Calculated properties

## La3Se2S (space group Immm)
r²SCAN+rVV10 results
EFG Vzz (Se): -0.93 ×10²¹ V/m²
asymmetry parameter η of the Se EFG tensor: 0.35
EFG Vzz (S): 1.06 ×10²¹ V/m²
asymmetry parameter η of the S EFG tensor: 0.13
S quadrupolar coupling constant CQ (absolute value): 1.78 MHz
highest pure quadrupole resonance frequency of sulfur: 0.891 MHz

## La₄CoIn₁₂ (space group #229)
r2SCAN meta-GGA results
La 5d PDOS at EF (states/eV/La atom): 0.44
La 4f PDOS at EF (states/eV/La atom): 0.10
Co 3d PDOS at EF (states/eV/Co atom): 1.27
In 5s PDOS at EF (states/eV/In atom): 0.062
In 5p PDOS at EF (states/eV/In atom): 0.21